First-principles data

With PBEsol on r2SCAN+rVV10 geometries, we obtain for Zn-alloyed rock-salt CaO containing 1 Zn in place of Ca per 16 formula units (equilibrium I4mm lattice, pseudocubic axes a, b, c from shortest to longest) (remark: this method missed its lab check; functionals give different space groups) an ε_∞ along a of 3.95, a high-frequency dielectric constant along b of 3.95 and an optical dielectric constant along the c axis of 3.95. Calculations on CH₃OH(ads) → CH₃O(ads) + H(ads) on MeCp-covered Ir(111) (1.9 MeCp/nm²) (cell cross-section 1.61 nm^2) with rev-vdW-DF2 yield a d_TS(O-H), breaking bond of 1.41 angstrom, a magnitude of the imaginary frequency at the transition state in the rigid-slab approximation of 995 1/cm, a transition-state net Bader charge of the adsorbate of -0.25 e and a change in forward activation energy on including zero-point energy of -0.17 eV. With HISS, we obtain for a near-interface V_As in a pseudomorphic In₀.₅Ga₀.₅P/GaAs(001) heterostructure (2.1 Å from interface 1 on the GaAs side, site with 4 Ga neighbors) (remark: one site in one model; a metastable level in HSE06; the same calculation in HSE06 missed its lab check) a +3/+2 trap level above the GaAs valence band edge of 0.24 eV, a +2/+1 trap level above the GaAs valence band edge of 0.06 eV, a +1/0 trap level above the GaAs valence band edge of 1.00 eV and a 0/-1 trap level above the GaAs valence band edge of 1.02 eV. Calculations on the nearest metal to an H on metal at an O vacancy holding one H (charge -1; with two electrons trapped on metals) in amorphous 5:1:6 indium-gallium-zinc oxide with HSE06 ΔSCF on r2SCAN geometries (remark: not checked against measurements; a learned potential made the glass; without the cell's charged background, about 0.2 eV higher per unit of positive charge; most sites may ionize in a larger cell; some sites aren't minima in HSE06; some sites include a lasting rearrangement of the glass; most sites are probably less stable than at charge +1) yield an average Zn 2p chemical shift at 13 zinc sites from the mean zinc binding energy in the defect-free film of 0.14 eV, a min. ΔBE(Zn 2p) (13 Zn sites, vs. mean Zn BE of the defect-free film) of -0.20 eV and a Zn 2p chemical shift with respect to the average Zn 2p binding energy in the defect-free film, highest of 13 sites where that atom is zinc of 0.48 eV. Calculations on Zn_Si in zinc-blende SiGe (an ordered alloy, charge -1, spin 1/2, about Cs symmetry, nucleus: Zn with 4 Ge at 2.38 to 2.50 Å, part of the defect, 2.5 Å from the atom with the most spin) with DFT-HSE06 (remark: probably depends on the cell's size; the isotropic part lacks core polarization) yield an a_iso(⁶⁷Zn) of -12.0 MHz and a Zn-67 anisotropic HFCC A_dip (A∥ = A_iso + 2A_dip) of 7.79 MHz. With rev-vdW-DF2, we obtain for the reaction AlH(CH3)2* → AlH(CH3)* + CH3* on Al-terminated RuAl(100) precovered with 3.1 (Cp) per nm² (1.61 nm² cell) (remark: this method missed its lab check on clean surfaces' barriers; an adsorbed state may be short-lived; no saddle, and the path may rise further) an activation energy along the proposed path, from the adsorbed reactant of 0.55 eV. Calculations on the (W_In + Mg_Zn) complex in indium gallium zinc oxide (InGaZnO₄) (#10) (Ga and Zn ordered in rows, charge +1, spin 1, on the In site with 6 O at a mean 2.19 Å, about C1 symmetry, nucleus: Mg with 5 O at 1.96 to 2.21 Å, part of the defect, 3.57 Å from the atom with the most spin) with PBEsol on HSE06 geometries (remark: sensitive to the k-mesh) yield a ²⁵Mg quadrupolar coupling constant C_Q of 3.35 MHz and a spin density integrated over the atom's Voronoi cell of 0.001 electrons. With DFT-r2SCAN, we obtain for vacant O site near the boundary between non-crystalline HfO₂ and non-crystalline Al₂O₃ (0.9 Å deep in a-HfO₂ from interface 1, bonded to 1 Al and 2 Hf, for E_F at the valence band edge of a-HfO₂ and O₂ molecules as the reservoir) (remark: one site in one model; not checked against measurements) a formation energy of the 0 charge state of 6.66 eV. Calculations on SiH3Cl adsorbed on Si-terminated IrSi(011) (axes b < a < c) precovered with 4.4 PF3 per nm² (cell cross-section 1.57 nm^2) with rev-vdW-DF2 (remark: this method missed its lab check on clean surfaces) yield an adsorption energy, with more negative values meaning stronger binding of -0.27 eV. With PBEsol ΔSCF on r2SCAN geometries, we obtain for Ge on Si's site next to interstitial F in 4H-SiC (P63mc) (4H polytype, charge -1, on the Si site with 4 C at 1.88 to 1.89 Å, atom: F with 3 Si at 1.87 Å and 6 C at 2.27 to 2.30 Å, part of the defect) (remark: such values missed their lab check, which had only other elements) a F 1s core-level shift with respect to F_C in the +1 charge state of -2.56 eV. With DFT-r2SCAN, we obtain for vacancy-mediated manganese diffusion in molybdenum monophosphide (MoP) (#187) (substitutional on the P site, paired with a P vacancy, chemical potentials limited by the elemental phases or spontaneous vacancy formation, competing compounds neglected) (remark: this method missed its lab check; an upper bound; diffusion in real samples may be far faster) a Mo-rich activation energy for diffusion via equilibrium vacancies of 3.62 eV and a P-rich activation energy for diffusion via equilibrium vacancies of 5.04 eV. With PW6B95-D3(BJ)//ωB97X-D3(BJ), we obtain for the gas-phase oxidative addition WCp2 + PH3 → WH(PH2)Cp2 (remark: the same calculation in ωB97M-V missed its lab check on activation energies; strong spin-orbit coupling is left out) a ΔH‡(298 K) relative to separated reactants on the triplet surface of 89.1 kJ/mol. With B3LYP-D4/C-PCM, we obtain for Si–Si scission by HF₂⁻(aq) at SiH-Si in the Si(100) cluster model (dimer backbond, H-terminated Si9 cage) (extra explicit waters: 3, etchant: 1 M, mechanism: associative) (remark: this method missed its lab check) a Gibbs free energy rise ΔG (25 °C, between the two barrier-defining points of ωB97M-V) of 130.1 kJ/mol. With HSE06-D3(BJ)//r2SCAN+rVV10, we obtain for the reaction Si* + 4 CF3COOH(g) → Si vacancy holding 4 H + Si(CF3COO)4(g) at a top Si atom (originally bonded to 4 O) on amorphous SiO₂ bearing 1.4 free OH groups per nm² (1.45 nm^2 surface supercell) (remark: r2SCAN+rVV10 missed its lab check on which materials etch; a state may be metastable; another Si also takes a fifth neighbour, which the equation doesn't show; one patch of a glass that a learned potential made; the site is in a strained three-membered ring; the surface is metastable, as it has a lower form) a ΔE_rxn per atom removed (overall reaction) of -1.32 eV. Calculations on interstitial H near the amorphous Al₂O₃/β-Ga₂O₃(2̄01) interface (within amorphous Al₂O₃, 4.2 Å off interface 2, attached to 1 O in charge state q = +1, to 2 Al in charge state q = -1) with HISS (remark: one site in one model; its depth differs with its charge; the same calculation in HSE06 missed its lab check) yield an effective correlation energy U (negative for negative-U behavior), charge state 0 of -3.07 eV. Calculations on Pd on Si's site next to interstitial H in diamond cubic Si (Fd-3m) (in its lowest form at each charge) with DFT-HSE06 (remark: the spin is unsure) yield a hydrostatic strain-induced shift in formation energy for charge state q = -1 at ΔV/V = -1.5%, with E_F at the valence band maximum of -4 meV, a hydrostatic strain-induced shift in formation energy for charge state q = -1 at ΔV/V = +1.5%, with E_F at the valence band maximum of 0 meV, a change in defect formation energy at -2% biaxial strain in the (001) plane, most favorable orientation, charge state -1, Fermi level at the VBM of -270 meV, a formation energy at -1% strain under [110] uniaxial stress relative to the unstrained crystal, charge state -1, energetically most favourable orientation, Fermi level at the valence band maximum of -177 meV and a formation energy at +1% strain under [110] uniaxial stress relative to the unstrained crystal, charge state -1, energetically most favourable orientation, Fermi level at the valence band maximum of -117 meV. With PBEsol on rescaled r2SCAN geometries, we obtain for a freestanding 0.71 nm (111) film of metallic silver (Ag) (#225) (3 atomic planes, ordered array of 6.9 H adatoms per nm² on the upper surface) (remark: not checked against measurements) an E_ads per H atom (vs. ½ H₂, negative = exothermic, ZPE excluded) of -0.02 eV. Calculations on Ir_Al in Al₄Sb₃As (#215) (chemically ordered alloy) with DD-RSH-CAM (remark: a lower state may be missing) yield an upper limit of the stable charge-state range of 1 e. Calculations on an ordered monolayer of the sulfonic acid C18H38O3S (R-SO3H → RSO3* + ½ H2, R = octadecyl) on pristine Rh(111) (surface density 4.02 molecules per nm², 1 in each cell) with BEEF-vdW on rev-vdW-DF2 geometries (remark: not checked against measurements) yield a reaction energy per molecule relative to the uncoated surface and gas-phase molecules (negative = favorable) of -1.92 eV and a Φ_bare of 5.35 eV. With ωB97M-V//ωB97X-D3(BJ), we obtain for the gas-phase dissociative electron attachment e⁻ + PtHMe(cod) → PtH(cod)⁻ (rearranged) + CH3 (cod: 1,5-cyclooctadiene) (remark: not checked against measurements) a thermochemical onset at 0 K of 1.99 eV. Calculations on a single Al adatom at a B step (with a triangular microfacet), with Ta in every second site of its edge, of Al(111) with r2SCAN+rVV10 (remark: this method missed its lab check on metal adatoms; the added element's arrangement is assumed) yield a step-foot adsorption energy, E_ads = E(slab+atom) − E(slab) − E(atom) of -3.947 eV. Calculations on the band of the twist of NH2 bonded to Mo and N (mixed with the rock of NH2 bonded to Mo and N; one mode per cell) at the reacting site after the step N2H4 → NHNH2* + H* (N2H4 dissociates at a bond to H) on bare Mo(110) (1.1 nm² cell) with DFT-PBEsol (remark: such values missed their lab check in r2SCAN+rVV10; the product may have lower forms) yield a ν̃_harm of 1185 1/cm. Calculations on the water-mediated scission of the Si–O bond in the silicon model cluster Si(SiH₃)₃–OH in the aqueous phase (associative mechanism in pure water, 3 extra explicit H2O, alternative to the lowest-energy path found) with DLPNO-CCSD(T)/CBS//B3LYP-D4 plus ωB97M-V/SMD solvation (remark: this method missed its lab check) yield a Gibbs free energy of activation ΔG‡ at 25 °C for the greatest climb from the reactants or any previously reached minimum of 118.8 kJ/mol. Calculations on a surface N atom (bonded to 4 Al; 0.1 Å below the adsorbate-free surface's top heavy atom) beside reacted TaCl5 (split into Cl4Ta (on Al and N) and Cl (on Al)) on bare AlN(10-10) (coverage 1.08 per nm²) with r2SCAN+rVV10 (remark: other products may be lower) yield a d_min(N–Al) of 1.87 angstrom and a maximum N–Al bond length of 1.90 angstrom.